{"formula": "wurtzite GaN", "sg": "P63mc", "case": "interstitial Au, net spin 0 μB at charge +1 and 1 μB at charge 0, in a metastable form at charge +1", "xc": "DFT (r2SCAN)", "remark": "such values missed their lab check", "relaxation energy (charge +1, from the geometry of charge 0) [eV]": 0.82}
{"formula": "α-Ge", "case": "Cr_Ge, total magnetic moment 2 μB for q = 0 and 3 μB for q = -1", "xc": "DFT (r2SCAN)", "remark": "may be a broken-symmetry spin state; such values missed their lab check", "relaxation energy (charge 0, from the geometry of charge -1) [eV]": 0.11, "Huang Rhys factor (charge 0, from the geometry of charge -1)": 11, "effective phonon energy (charge 0, along the 0/-1 configuration coordinate) [meV]": 10, "relaxation energy (charge -1, from the geometry of charge 0) [eV]": 0.00, "Huang Rhys factor (charge -1, from the geometry of charge 0)": 0.17, "effective phonon energy (charge -1, along the 0/-1 configuration coordinate) [meV]": 10}
{"formula": "beta-Si3N4", "sg": "P6_3/m, no. 176", "case": "Ir_Si, total magnetic moment 0 μB for q = +1 and 1 μB for q = 0", "xc": "DFT (r2SCAN)", "remark": "such values missed their lab check", "relaxation energy (charge +1, from the geometry of charge 0) [eV]": 0.66, "Huang Rhys factor (charge +1, from the geometry of charge 0)": 14, "effective phonon energy (charge +1, along the +1/0 configuration coordinate) [meV]": 36, "relaxation energy (charge 0, from the geometry of charge +1) [eV]": 0.72, "Huang Rhys factor (charge 0, from the geometry of charge +1)": 15, "effective phonon energy (charge 0, along the +1/0 configuration coordinate) [meV]": 38}
{"formula": "monoclinic HfO2", "sg": "P2_1/c, no. 14", "case": "V_O-F_O pair, 4-fold Hf-coordinated O site (mean distance 2.20 Å) and 3-fold Hf-coordinated O site (mean distance 2.08 Å), total magnetic moment 0 μB for q = -1 and 1 μB for q = -2", "xc": "HISS", "remark": "a lower electronic state was found; such values missed their lab check", "relaxation energy (charge -1, from the geometry of charge -2) [eV]": 0.89, "Huang Rhys factor (charge -1, from the geometry of charge -2)": 26, "effective phonon energy (charge -1, along the -1/-2 configuration coordinate) [meV]": 27, "effective phonon energy (charge -2, along the -1/-2 configuration coordinate) [meV]": 26}
{"formula": "4H-SiC", "case": "Ta_i, total magnetic moment 1 μB for q = +4 and 0 μB for q = +3", "xc": "HISS", "remark": "the same atoms are lower as another defect; an unsure charge correction; such values missed their lab check", "relaxation energy (charge +4, from the geometry of charge +3) [eV]": 0.49, "Huang Rhys factor (charge +4, from the geometry of charge +3)": 19, "effective phonon energy (charge +4, along the +4/+3 configuration coordinate) [meV]": 23, "relaxation energy (charge +3, from the geometry of charge +4) [eV]": 0.55, "Huang Rhys factor (charge +3, from the geometry of charge +4)": 19, "effective phonon energy (charge +3, along the +4/+3 configuration coordinate) [meV]": 25}
{"formula": "wurtzite ZnO", "sg": "P63mc", "case": "Pd on Zn's site, net spin 2 μB at charge +2 and 3 μB at charge +1", "xc": "DD-r2SCAN", "remark": "a lower electronic state was found; such values missed their lab check", "relaxation energy (charge +1, from the geometry of charge +2) [eV]": 1.66}
{"formula": "α-Al2O3", "sg": "R-3c", "case": "P on Al's site, net spin 0 μB at charge +2 and 1 μB at charge +1", "xc": "hybrid DFT (HSE06)", "remark": "one charge is never the lowest (negative U); such values missed their lab check", "relaxation energy (charge +2, from the geometry of charge +1) [eV]": 2.80, "Huang Rhys factor (charge +2, from the geometry of charge +1)": 43, "effective phonon energy (charge +2, along the +2/+1 configuration coordinate) [meV]": 61, "effective phonon energy (charge +1, along the +2/+1 configuration coordinate) [meV]": 45, "emission width at 0 K (hole capture at charge +1) [eV]": 0.78}
{"formula": "indium gallium zinc oxide InGaZnO4", "sg": "P2/m, no. 10", "case": "V_O, cations ordered, O site, first shell of 1 Ga + 3 In with mean distance 2.15 Å, m_tot = 0 μB at q = +2 and 1 μB at q = +1, metastable (not lowest-energy) state at q = +1", "xc": "hybrid DFT (HSE06)", "remark": "one charge is never the lowest (negative U); such values missed their lab check", "relaxation energy (charge +2, from the geometry of charge +1) [eV]": 0.94, "Huang Rhys factor (charge +2, from the geometry of charge +1)": 36, "effective phonon energy (charge +2, along the +2/+1 configuration coordinate) [meV]": 21, "effective phonon energy (charge +1, along the +2/+1 configuration coordinate) [meV]": 18, "emission width at 0 K (hole capture at charge +1) [eV]": 0.44}
{"formula": "gamma-InSe", "sg": "R3m, no. 160", "case": "H_i", "xc": "r2SCAN+rVV10 with HSE06 band edges", "remark": "a lower state may be missing; unreliable, as a larger cell changes the relaxation energy greatly", "relaxation energy (electron capture at charge 0) [eV]": 0.13}
{"formula": "monoclinic ZrO2", "sg": "P21/c", "case": "interstitial F, net spin 1 μB at charge 0 and 0 μB at charge -1, in a metastable form at charge -1", "xc": "hybrid DFT (HSE06)", "remark": "such values missed their lab check", "relaxation energy (charge 0, from the geometry of charge -1) [eV]": 1.53, "Huang Rhys factor (charge 0, from the geometry of charge -1)": 44, "effective phonon energy (charge 0, along the 0/-1 configuration coordinate) [meV]": 31, "relaxation energy (charge -1, from the geometry of charge 0) [eV]": 1.86, "Huang Rhys factor (charge -1, from the geometry of charge 0)": 49, "effective phonon energy (charge -1, along the 0/-1 configuration coordinate) [meV]": 35}
{"formula": "alpha-quartz SiO2", "sg": "P3221", "case": "interstitial Ag, net spin 1 μB at charge +2 and 0 μB at charge +1", "xc": "hybrid DFT (HSE06)", "remark": "such values missed their lab check", "relaxation energy (charge +2, from the geometry of charge +1) [eV]": 1.05, "Huang Rhys factor (charge +2, from the geometry of charge +1)": 25, "effective phonon energy (charge +2, along the +2/+1 configuration coordinate) [meV]": 32, "relaxation energy (charge +1, from the geometry of charge +2) [eV]": 1.16, "Huang Rhys factor (charge +1, from the geometry of charge +2)": 31, "effective phonon energy (charge +1, along the +2/+1 configuration coordinate) [meV]": 30}
{"formula": "diamond cubic Si", "sg": "Fd-3m, no. 227", "case": "Be_i, net spin moment: 1 μB for charge +1, 0 μB for charge 0, metastable defect configuration for charge 0", "xc": "hybrid DFT (HSE06)", "remark": "such values missed their lab check", "relaxation energy (charge +1, from the geometry of charge 0) [eV]": 0.05, "Huang Rhys factor (charge +1, from the geometry of charge 0)": 1.9, "effective phonon energy (charge +1, along the +1/0 configuration coordinate) [meV]": 26, "relaxation energy (charge 0, from the geometry of charge +1) [eV]": 0.04, "Huang Rhys factor (charge 0, from the geometry of charge +1)": 1.8, "effective phonon energy (charge 0, along the +1/0 configuration coordinate) [meV]": 24}